Computed values

GFN1-xTB (tight binding) predicts that In3Al2SbAs4 (#160) has an average volume per atom of 25.9 Å3/atom.
LDA gives MnAu2 (#139) an average volume per atom of 15.5 Å3/atom.
r2SCAN+rVV10 gives PbCdSn2Sb4 (I-4) (+0.8% biaxial strain in the (001) plane) an average volume per atom of 37.4 Å3/atom.
r²SCAN gives Sn2Si7C (#160) (+0.75% biaxial strain in the (0001) plane) an average volume per atom of 20.9 Å3/atom.
MACE-MPA-0 (machine-learned potential) predicts that Hf3Zn2In (#123) has an average volume per atom of 19.2 Å3/atom.
HSE06 predicts that NbMo2W (Ama2) has an average volume per atom of 16.3 Å3/atom.
PET-OMAD-S (machine-learned potential) predicts that ScHfCuZn (#99) has an average volume per atom of 17.1 Å3/atom.
HSE06 gives LaMn2AlGaGe (P4mm) (remark: doubtful: it relaxed to a cell whose proportions differ from the given one's by over 8%) an average volume per atom of 21.6 Å3/atom.